{"formula": "BaSn3", "sg": "P63/mmc", "xc": "r²SCAN", "DOS at the Fermi level [per eV per atom]": 0.40}